With r2SCAN on r2SCAN+rVV10 geometries, we obtain for a Sn atom (in C8H26N4Sn; bonded to 4 N, and to O of the surface) of reacted Sn(NMe2)4 (turned into C8H26N4Sn (with H2 from the slab, on O)) on α-quartz SiO2(0001) surface at a geminal hydroxyl coverage of 9.7 nm⁻² (coverage 0.70 per nm²) (remark: other products may be lower) a Bader atomic charge q(Sn) in the electronic ground state of 2.25 e, a q_Bader(Sn) with the core hole (hole charge included) of 2.46 e and an extra electrons in the adsorbate's Bader volumes with the core hole relative to the ground state (overestimate of charge transfer) of 0.17.

Calculations on a vacancy–fluorine defect pair (V_Sn–F_O) in tetragonal rutile tin(IV) oxide (charge -3, atom: Sn with 5 O at 1.93 to 2.11 Å and 1 F at 2.08 Å, 2.1 Å from the defect) with r2SCAN yield a ground-state q_Bader(Sn) of 2.58 e and a defect-induced change in the Bader charge on tin of 0.00 e.